DFT results

the Cs2Ni(NO3)4(010) surface [P-1] (terminated by half a layer of O, with half a layer of O, half a layer of O, N, half a layer of O and N beneath, from the bulk band edges) was studied in r2SCAN+U, where its CBM depth below vacuum equals 3.8 eV.